pristine Ru(0001), reaction Hf(NMe2)4 → Hf(NMe2)3* + NMe2* (Hf(NMe2)4 = tetrakis(dimethylamido)hafnium) at a full inhibitor layer of (dimethylamino)dimethyl(octyl)silane (bound by SiMe2(nOct)(NMe2) → SiC12H28N* + ½ H2; 1.9 per nm²), less one molecule per cell,, in-plane cell area 1.57 nm² | r²SCAN+rVV10 (remark: the reference layer relaxed to a lower form) | q_B(reacting Hf, TS) from Bader charge analysis: 2.29 e | q_B(reacting N, TS) from Bader charge analysis: -1.15 e
a-HfO2 with a surface OH coverage of 6.7 per nm², reaction O-H* + Hf(NMe2)4 → O-Hf(NMe2)3* + HNMe2 (Hf(NMe2)4 = tetrakis(dimethylamido)hafnium) at a full inhibitor layer of CF3C2H4SH (bound by CF3C2H4SH + OH* → C3H4SF3* + H2O; 3.3 per nm²), in-plane cell area 1.19 nm² | r²SCAN+rVV10 (remark: an unconfirmed saddle; one patch of a glass that a learned potential made) | q_B(reacting Hf, TS) from Bader charge analysis: 2.43 e | q_B(reacting N, TS) from Bader charge analysis: -1.15 e